First-principles data

Formula; Space group; Functional; Nearest neighbours (Pa–O) [Å]; Nearest neighbours (Pa–Te) [Å]; Nearest neighbours (O–I) [Å]
PaOTeI; R3m; r²SCAN+rVV10; 2.26; 3.10; 3.21